Simulation summary

formula, space group, method, result
LaY2Ag2Al7, R-3m, r2SCAN meta-GGA, resistivity times mean free path along worst axis 26.4 ×10⁻¹⁶ Ω m²
tetragonal SrNbNiAs2, I-4m2, r2SCAN meta-GGA, resistivity times mean free path along worst axis 33.8 ×10⁻¹⁶ Ω m²; spin polarisation of current 19 %
tetragonal Ni4Pt5Ag, P4/mmm, r2SCAN meta-GGA, resistivity times mean free path along worst axis 17.0 ×10⁻¹⁶ Ω m²; spin polarisation of current 46 %
orthorhombic Y5Si2Se2, Cmce, r2SCAN meta-GGA, resistivity times mean free path along worst axis 38.4 ×10⁻¹⁶ Ω m²; spin polarisation of current 1 %
monoclinic La6Rh3P, P21/m, r2SCAN meta-GGA, resistivity times mean free path along worst axis 60.7 ×10⁻¹⁶ Ω m²
monoclinic Ag6S2F, C2/m, r2SCAN meta-GGA, resistivity times mean free path along worst axis 245 ×10⁻¹⁶ Ω m²
hexagonal BaCaPd8B2, P6/mmm, r2SCAN meta-GGA, resistivity times mean free path along worst axis 27.5 ×10⁻¹⁶ Ω m²
monoclinic WMo4, C2/m, r2SCAN meta-GGA, resistivity times mean free path along worst axis 7.76 ×10⁻¹⁶ Ω m²
Ca8PtAg2, C2/m, r2SCAN meta-GGA, resistivity times mean free path along worst axis 22.5 ×10⁻¹⁶ Ω m²
tetragonal Sc2ZnAl9, P4/mmm, r2SCAN meta-GGA, resistivity times mean free path along worst axis 21.0 ×10⁻¹⁶ Ω m²
orthorhombic Sc2Ge, Pnma, r2SCAN meta-GGA, resistivity times mean free path along worst axis 84.3 ×10⁻¹⁶ Ω m²
orthorhombic La3Cu2Sn7, Cmmm, r2SCAN meta-GGA, resistivity times mean free path along worst axis 34.8 ×10⁻¹⁶ Ω m²
trigonal Ba3AgTe2O9, P-3m1, r2SCAN meta-GGA, resistivity times mean free path along worst axis 163 ×10⁻¹⁶ Ω m²
orthorhombic ScRh2B3, Cmcm, r2SCAN meta-GGA, resistivity times mean free path along worst axis 60.9 ×10⁻¹⁶ Ω m²
tetragonal La2AgIn7, P4mm, r2SCAN meta-GGA, resistivity times mean free path along worst axis 82.2 ×10⁻¹⁶ Ω m²
Ta5RuPt4, P4/mmm, r2SCAN meta-GGA, resistivity times mean free path along worst axis 20.3 ×10⁻¹⁶ Ω m²
GdCo12B6, R-3m, r2SCAN meta-GGA, resistivity times mean free path along worst axis 17.1 ×10⁻¹⁶ Ω m²; spin polarisation of current 51 %
tetragonal palladium monosilicide (PdSi), P4/nmm, r2SCAN meta-GGA, resistivity times mean free path along worst axis 17.4 ×10⁻¹⁶ Ω m²
Rh2AuSi, P4/mmm, r2SCAN meta-GGA, resistivity times mean free path along worst axis 17.6 ×10⁻¹⁶ Ω m²
tetragonal Pd3PtAu12, P4/mmm, r2SCAN meta-GGA, resistivity times mean free path along worst axis 10.7 ×10⁻¹⁶ Ω m²
Ba3Pd2Sb4, C2/m, r2SCAN+rVV10, resistivity times mean free path along worst axis 80.2 ×10⁻¹⁶ Ω m²
orthorhombic TiMnFe, Imma, r2SCAN meta-GGA, resistivity times mean free path along worst axis 13.5 ×10⁻¹⁶ Ω m²; spin polarisation of current 49 %
triclinic Rh3PtSn, P-1, r2SCAN meta-GGA, resistivity times mean free path along worst axis 15.3 ×10⁻¹⁶ Ω m²; spin polarisation of current 10 %
Ta4NbRu, Cmmm, r2SCAN meta-GGA, resistivity times mean free path along worst axis 19.1 ×10⁻¹⁶ Ω m²